According to MACE-MPA-0 (machine-learned potential), Ti$_{2}$AlO [P6$_{3}$/mmc] has a G$_{VRH}$ of 85.43 GPa, an E$_{VRH}$ of 219.0 GPa, a C$_{11}$ of 244.6 GPa, a C$_{12}$ of 103.4 GPa, a C$_{13}$ of 129.9 GPa and a C$_{33}$ of 307.9 GPa.
At the PBEsol level, MgInNO [Pmc2$_{1}$] shows a Debye temperature from elastic constants of 407.8 K.
According to PBEsol, Ag$_{2}$AlGaS$_{3}$Te [P1] has a cell volume per atom of 22.8 Å3/atom.
At the TM level, Ta$_{2}$Nb$_{4}$Mo$_{5}$W [Cm] (remark: doubtful: it includes the strain energy of another functional's geometry) shows a formation enthalpy of -0.08 eV/atom.
At the r²SCAN level, AcLaTl$_{2}$Se$_{2}$S$_{2}$ [P2/m] shows a hole effective mass m$_{h}$* harmonically averaged over directions of 0.376 mₑ, a max. Γ phonon freq. (computed cell) of 225.5 1/cm and a formation energy referenced to the P2/m phases of AcLaTl$_{2}$Se$_{4}$ and AcLaTl$_{2}$S$_{4}$ of 3.385 meV atom⁻¹.
At the MACE-MPA-0 (machine-learned potential) level, CuMnSb [P4/nmm] (remark: without LO-TO splitting) shows a highest-frequency Γ mode without LO–TO splitting of 217 1/cm.
According to GFN1-xTB (tight binding), ordered Ge$_{0.875}$Si$_{0.125}$ [R3m] has a lowest zone-center optical phonon frequency (negative if imaginary) of 43.00 1/cm.
At the PBEsol level, Ga$_{2}$Al$_{2}$P$_{3}$Sb [R3m] (+4.5% shear strain between [0001] and [1-100]) shows a lowest zone-center optical phonon frequency (negative if imaginary) of 44.49 1/cm.
At the BEEF-vdW level, AgAl2AsSe2 [I-4m2] shows a cell volume per atom of 25.2 Å3/atom.
At the RPA@r2SCAN level, AlBF4 [I-42m] shows a formation enthalpy of -2.47 eV/atom.
According to PBEsol, BaSbBiO$_{6}$ [P312] has a low-frequency dielectric constant of 11.3.
At the r²SCAN level, MgV$_{2}$O$_{6}$ (magnesium metavanadate) [C2/m] (remark: doubtful: the cells may differ in a second way, such as a distortion that only some of them made, so their differences needn't come from the stated change) shows a directionally averaged lattice thermal conductivity κ$_{L}$ at 300 K of 3.869 W/(m·K) and a mean phonon thermal conductivity κ$_{ph}$ at 300 K, excluding phonon-isotope scattering of 3.880 W/(m·K).